Computed values

crystal & case & theory & remark & result \\
\hline
Ru(0001), with a full layer of H in fcc hollows & surface Ru atom (bonded to 4 H and 9 Ru; 0.1 Å above the adsorbate-free surface's top heavy atom) beside intact adsorbed O2, coverage 0.99 per nm² & r2SCAN ΔSCF on r2SCAN+rVV10 geometries & at best metastable, as a reacted form is lower; a bond of the surface opens & core-level Ru 3d5/2 binding energy (from the Fermi level, calibrated to one measured line) 279.96 eV; core-level Ru 3d5/2 binding-energy shift (relative to the substrate's own line) -0.03 eV; initial-state part of the Ru 3d5/2 shift (relative to the substrate's own line) -0.15 eV; final-state (screening) part of the Ru 3d5/2 shift (relative to the substrate's own line) 0.12 eV \\
clean (110)-oriented RuAl surface & - & r2SCAN ΔSCF on r2SCAN+rVV10 geometries & its lab check passed, but had no case like this; its calibration, in a metal, may not carry over & core-level Ru 3d5/2 binding energy (interior line, in the bulk, from the Fermi level, calibrated to one measured line) 278.67 eV; core-level Al 2p3/2 binding energy (interior line, in the bulk, from the Fermi level, calibrated to one measured line) 71.62 eV \\